Compound; Case; Method; Remark; Result
vacuum-separated ZrO2 (101) slab containing 6 cation planes and constructed from the tetragonal structure (space group P42/nmc); indices w.r.t. 3.6×3.6×5.2 Å cell, 1×2 in-plane repeat, clean; r2SCAN+rVV10; not checked against measurements; "γ_surf (mean of both faces) 1.4 J m⁻²; energy measured from that of the bulk P21/c monoclinic structure 402.5 meV per cation; parent bulk phase energy with the monoclinic (P21/c) bulk set to zero 60.9 meV per cation; absolute difference in E_vac between the top and bottom surfaces 0.00 eV"
vacuum-separated HfO2 (101) slab containing 8 cation planes and constructed from the tetragonal structure (space group P42/nmc); Miller indices refer to a 3.6 × 3.6 × 5.2 Å cell, 4 O per 45 Å² cell on each surface replaced by 2 F each; PBEsol on r2SCAN+rVV10 geometries; "not checked against measurements; it may have no barrier to the lower form; only metastable"; "γ_surf (mean of both faces, relative to the crystal and free HF and H2O at 0 K) -0.8 J m⁻²; energy with respect to the bulk monoclinic (P21/c) phase and isolated HF and H2O molecules at 0 K -1.8 meV per cation; ΔE per O → 2 F exchange vs. the bare slab (HF in, H2O out, negative if favorable) -1.412 eV; absolute difference in E_vac between the top and bottom surfaces 0.14 eV"
unsupported 3-cation-layer Hf0.5Zr0.5O2 (111) slab cleaved from the monoclinic P21/c phase; Hf and Zr on alternate atomic planes, top and bottom surfaces each with 4 × (2 F in place of one O) per 49 Å² cell; HSE06 on r2SCAN+rVV10 geometries; not checked against measurements; "γ_surf (mean of both faces, relative to the crystal and free HF and H2O at 0 K) -0.8 J m⁻²; energy with respect to the bulk monoclinic (P21/c) phase and isolated HF and H2O molecules at 0 K -383.9 meV per cation; ΔE per O → 2 F exchange vs. the bare slab (HF in, H2O out, negative if favorable) -1.551 eV; absolute difference in E_vac between the top and bottom surfaces 0.00 eV; ionisation potential shift relative to the clean slab (measured from the bulk valence band maximum, averaged over the two faces) 2.83 eV"
suspended 6-cation-layer-thick TiO2 membrane cut parallel to the (001) plane of anatase (I41/amd); (2×2) surface cell, 2 extra O in peroxide form per face per 57 Å²; LDA on r2SCAN+rVV10 geometries; not checked against measurements; "γ_surf (mean of both faces, relative to the crystal and free O2 at 0 K) 1.1 J m⁻²; chemisorption energy per O from O2 as a peroxo species on the bare film (negative when favoured) -0.433 eV; absolute difference in E_vac between the top and bottom surfaces 0.01 eV"